{"compound": "gaseous bis(dimethylamino)silane (SiH2(NMe2)2)", "system": "N atom (bonded to 2 C and Si; one of 2 alike), isolated molecule", "method": "PBEsol ΔSCF on r2SCAN+rVV10 geometries", "nitrogen 1s ionisation energy referred to the vacuum level and calibrated against one measured line [eV]": 404.15, "nitrogen 1s core-electron binding energy shift (ΔCEBE) from N bonded to 3 H in gaseous NH3 [eV]": -1.37}